compound & symmetry & case & functional & remark & result \\
\hline
CoTeI & Pmmn & at 1 GPa & r2SCAN & - & density of states within about 0.2 eV of the Fermi level 0.359 states/eV per atom \\
monoclinic CoPt$_2$Ni & P2/m & - & r2SCAN & - & density of states within about 0.2 eV of the Fermi level 0.576 states/eV per atom; mean Fermi velocity 4.677 10⁵ m/s; spin polarisation near the Fermi level -41.82 %; largest spin moment on one atom 2.112 μB \\
rhombohedral AuRhTe$_2$ & R-3m & - & PBEsol & - & density of states within about 0.2 eV of the Fermi level 0.221 states/eV per atom; mean Fermi velocity 3.956 10⁵ m/s; shear modulus (Hill average) 18.43 GPa; Young's modulus (Hill average) 51.33 GPa; elastic constant C11 92.39 GPa; elastic constant C12 50.10 GPa \\
rhombohedral GeSc$_2$STe$_3$ & R3m & (0001) biaxial strain, ε = -1% & r2SCAN+rVV10 & - & density of states within about 0.2 eV of the Fermi level 0.239 states/eV per atom; energy relative to the unstrained cell 1.834 meV/atom; mean in-plane stress, positive in tension -1.144 GPa \\
tetragonal RuNiGe$_2$ & P4/mmm & - & LDA & - & density of states within about 0.2 eV of the Fermi level 0.489 states/eV per atom; mean Fermi velocity 4.298 10⁵ m/s \\
delafossite PtCoO$_2$ & - & (0001) biaxial strain, ε = +1.2% & r2SCAN & doubtful: the average over energy may be far from the value at the Fermi level itself, and can even change the other way & density of states within about 0.2 eV of the Fermi level 0.103 states/eV per atom \\
NbPdGa & P63/mmc & - & rSCAN & - & density of states within about 0.2 eV of the Fermi level 0.557 states/eV per atom \\
tetragonal Mg$_3$SnSe$_4$ & P4/mmm & using the Mg$_3$SnS$_4$ cell parameters & PBEsol & - & density of states within about 0.2 eV of the Fermi level 0.033 states/eV per atom \\
tetragonal BaMn$_2$BiAs & I4mm & - & LDA & not the ground state & density of states within about 0.2 eV of the Fermi level 0.784 states/eV per atom; spin polarisation near the Fermi level -16.91 %; largest spin moment on one atom 2.006 μB \\
hexagonal Co$_3$Si & P6$_3$/mmc & uniaxial strain ∥ [0001]: +1.2% & HSE06 & - & density of states within about 0.2 eV of the Fermi level 0.484 states/eV per atom; energy relative to the unstrained cell 2.007 meV/atom; uniaxial stress, positive in tension 5.569 GPa \\
orthorhombic AgTaWMo & Cmm2 & - & HSE06 & - & density of states within about 0.2 eV of the Fermi level 0.565 states/eV per atom; mean Fermi velocity 5.603 10⁵ m/s \\
Ba2CuNiGe6 & Amm2 & - & AM05 & - & density of states within about 0.2 eV of the Fermi level 0.330 states/eV per atom \\